DFT results

Task: estimate the GGA-PBEsol result for the band of the skeletal bend at CH bonded to two C and Ru (mixed with the antisymmetric Ru-C stretch of CH bonded to two C and Ru; the lower in wavenumber of 2 such; one mode per cell) at the reacting site before the step O-Ru(EtCp)* + N2H4 → O-Ru(NHNH2)* + EtCpH (earlier: Ru(EtCp)(dmpd) binds at O-H and loses dmpd as Hdmpd; dmpd = 2,4-dimethylpentadienyl) on α-cristobalite SiO₂(101) with a single-silanol density of 4.9 nm⁻² (in-plane cell area of 1.6 nm²) (remark: such values missed their lab check in r2SCAN+rVV10; another conformer than in r2SCAN+rVV10).
Answer: harm. freq. 563 cm⁻¹

Task: estimate the r²SCAN result for a P-on-In antisite defect paired with a Be-for-In substitution in ZB InP (charge -1, Cs symmetry, local vibrational mode: the 12th highest of 13 found about its light atoms, in a phonon gap) (remark: its lab check passed, but had no case like this; further local modes may be missing; the cell may be too small).
Answer: harm. freq. 202 cm⁻¹

Task: estimate the GGA-PBEsol result for the band of the Si-N stretch of N bonded to two C and Si (mixed with the N-C stretch of CH3 bonded to N; one mode per cell) at the reacting site after the step Hf(NEtMe)4 → Hf(NEtMe)3* + NEtMe* on p(2×2) buckled-dimer reconstruction of clean Si(100) (in-plane cell area of 1.2 nm²) (remark: the product may have lower forms).
Answer: harm. freq. 657 cm⁻¹

Q: What does rev-vdW-DF2 give for the band of the antisymmetric N-H stretch of weakly hydrogen-bonded NH2 bonded to Si (one mode per cell) at the reacting site before the step N-HfCl(NH2)2* + NH3 → N-Hf(NH2)3* + HCl (earlier: HfCl4 binds at N-H and loses Cl as HCl, then NH3 replaces the grafted group's Cl with NH2, releasing HCl (twice)) on β-Si₃N₄(0001) with 6.0 NH₂/nm² and 6.0 NH/nm² (in-plane cell area of 1.5 nm²) (remark: such values missed their lab check in r2SCAN+rVV10)?
A: The harm. freq. is 3485 cm⁻¹.

Task: estimate the GGA-PBEsol result for the band of the up-and-down vibration of H bonded to three Mo (mixed with the in-plane vibration of H bonded to three Mo; one mode per cell) at the reacting site before the step SiH3* → SiH2* + H* (earlier: SiH4 dissociates at its bond to H) on bare molybdenum (110) substrate (in-plane cell area of 1.1 nm²) (remark: such values missed their lab check in r2SCAN+rVV10).
Answer: harm. freq. 1226 cm⁻¹

Q: What does GGA-PBEsol give for the band of the antisymmetric Hf-O stretch of O bonded to two Hf and Mo (mixed with the antisymmetric Mo-O stretch of O bonded to two Hf and Mo; the higher in wavenumber of 2 such; one mode per cell) at the reacting site after the step O-H* + O-MoO2Cl* → (O)2MoO2* + HCl (earlier: MoO2Cl2 binds at O-H and loses Cl as HCl) on hydroxylated monoclinic HfO₂(001) (bridging OH density 7.6 nm⁻²) (in-plane cell area of 1.1 nm²) (remark: such values missed their lab check in r2SCAN+rVV10; the product may have lower forms)?
A: The harm. freq. is 637 cm⁻¹.

Q: What does r2SCAN+rVV10 give for the band of the antisymmetric Mo-Cl stretch of Cl bonded to Mo (2 modes per cell) at the reacting site before the step O-MoCl4* + H2O → O-MoCl3(OH)* + HCl (earlier: MoCl5 binds at O-H and loses Cl as HCl) on hydroxylated α-Al₂O₃(0001) surface with 15.3 bridging OH groups per nm² (in-plane cell area of 1.4 nm²) (remark: such values missed their lab check in r2SCAN+rVV10; less sure, as it couples to atoms that were held)?
A: The intensity-weighted centroid of the harmonic frequencies is 381 cm⁻¹ and the harmonic wavenumber with deuterium substituted for hydrogen is 382 cm⁻¹.

Task: estimate the rev-vdW-DF2 result for the band of the Ge-S stretch of S bonded to Ge and Mo (one mode per cell) at the reacting site after the step S-H* + MoO2Cl2 → S-MoO2Cl* + HCl on dimerized Ge(100)-(2×1) slab with one Ge–SH and one Ge–H bond per dimer (all Ge–SH on the same side of the row) (in-plane cell area of 1.3 nm²) (remark: the product may have lower forms).
Answer: harm. freq. 306 cm⁻¹

Task: estimate the RPBE at r2SCAN's lattice result for a N interstitial paired with a B-for-Ga substitution in hexagonal GaN (charge +3, Cs symmetry, local vibrational mode: the 3rd highest of 13).
Answer: harm. freq. 1132 cm⁻¹

Task: estimate the HSE06 at r2SCAN's lattice result for an Al-for-La substitution in hexagonal La₂O₃ (charge -1, Cs but nearly C3v symmetry, local vibrational mode: the highest of 4) (remark: its lab check passed, but had no case like this).
Answer: harm. freq. 686 cm⁻¹

Task: estimate the rev-vdW-DF2 result for the band of the symmetric C-H stretch of CH2 bonded to C and Zn (one mode per cell) at the reacting site after the step O-H* + ZnEt2 → O-ZnEt* + C2H6 on amorphous InGaZnO₄ slab bearing 6.9 OH per square nanometer of surface (in-plane cell area of 1.2 nm²) (remark: such values missed their lab check in r2SCAN+rVV10; one small patch, and a learned potential made the glass; the product may have lower forms).
Answer: harm. freq. 2943 cm⁻¹